a-InGaZnO (In:Ga:Zn = 2:1:1), O atom (bonded to 1 Ga and 2 Zn; 3.99 Å from the defect) at interstitial H (charge +1; as a hydroxyl; nearest metals In at 2.6 Å, In at 2.7 Å, In at 2.7 Å, Zn at 2.8 Å and Ga at 3.2 Å) by LAK on r²SCAN geometries (remark: such values missed their lab check; a learned potential made the glass) => NQCC C_Q for ¹⁷O -4.46 MHz
amorphous InZnO_x (In/Zn = 1/5), O atom (bonded to 1 In and 3 Zn; 2.44 Å from the defect) at interstitial H (charge -1; as a hydroxyl; nearest metals Zn at 2.4 Å, Zn at 2.4 Å, Zn at 2.6 Å, Zn at 2.8 Å and Zn at 2.9 Å) by r²SCAN (remark: such values missed their lab check; a learned potential made the glass; it may ionize in a larger cell; metals trap two of the electrons, and in HSE06 such forms are almost never as stable as charge +1; includes a lasting rearrangement of the glass; the sign means little, as η is near 1) => NQCC C_Q for ¹⁷O -2.39 MHz, asymmetry parameter of the nuclear quadrupole interaction 0.93